Calculated properties

* Sn4GeS3Te2 (R3m), (010) surface, 8.3 Å film: r2SCAN meta-GGA electron affinity (EA) 3.73 eV
* zinc-blende GaP (F-43m), (110) surface, 15.4 Å film: DFT-LDA electron affinity (EA) 4.43 eV; vs experiment: electron affinity 3.45 eV (single crystal, (110) face, cleaved surface, approximate preliminary value, photoemission)
* SiO2, (001) film, about 9 Å thick, with Se for the outermost O: HSE06@PBE electron affinity (EA) 3.66 eV
* rhombohedral Pb2SSe (11-20) (R-3m, No. 166), 8.5 Å thick: PBE+rVV10L electron affinity (EA) 3.50 eV
* monoclinic Li3Zn2SbO6 (010) (C2/m, No. 12), 4.5 Å thick: DFT-LDA electron affinity (EA) 3.52 eV
* hexagonal LaCl3 (0001) (P6_3/m, No. 176), 4.4 Å thick: PW91 electron affinity (EA) 3.62 eV
* rutile SnO2 (P42/mnm), (001) surface, 8.1 Å film: r2SCAN meta-GGA electron affinity (EA) 5.89 eV; vs experiment: SnO2 (P42/mnm): electron affinity 4.5 eV
* rhombohedral NaNCO (11-20) (R3m, No. 160), 3.5 Å thick: DFT-LDA electron affinity (EA) 1.92 eV
* SnGe (F-43m), (110) surface, 6.6 Å film, hydrogen-capped: GGA-PBEsol electron affinity (EA) 3.65 eV
* WSe2, two-dimensional (2D) nanosheet: revTPSS electron affinity (EA) 3.48 eV
* Cs2SnI6 (Fm-3m), (111) surface, 7.0 Å film: GGA-PBE electron affinity (EA) 5.07 eV
* CdHg2Te3 (P3m1), (11-20) surface, 6.9 Å film: DFT-LDA electron affinity (EA) 4.10 eV